DFT results

Rh [Fm-3m, no. 225], (111) cleavage with O occupying interstitial sites on the fracture plane, Γ_O = 4.0 nm⁻² (1 per 4 primitive 2D cells), cell charge q = 0, cleaved between atomic planes spaced by 2.19 Å by r2SCAN+rVV10 on r2SCAN geometries (remark: not checked against measurements; r2SCAN probably overstates the clean faces' magnetism) → change in the rigid work of separation per O atom (from the pure crystal's) -2.45 eV, peak traction (in rigid separation, estimated at r2SCAN's peak opening) 29.1 GPa, relative change in the peak traction (from the pure crystal's, estimated at r2SCAN's peak opening) -21.5 %
Cu [Fm-3m, no. 225], (100) cleavage with O occupying interstitial sites on the fracture plane, Γ_O = 3.92 nm⁻² (1 per 4 primitive 2D cells), cell charge q = 0, cleaved between atomic planes spaced by 1.79 Å by PBEsol on rescaled r2SCAN geometries (remark: not checked against measurements) → change in the rigid work of separation per O atom (from the pure crystal's) -1.70 eV, peak traction (in rigid separation, estimated at r2SCAN's peak opening) 18.6 GPa, relative change in the peak traction (from the pure crystal's, estimated at r2SCAN's peak opening) -25.5 %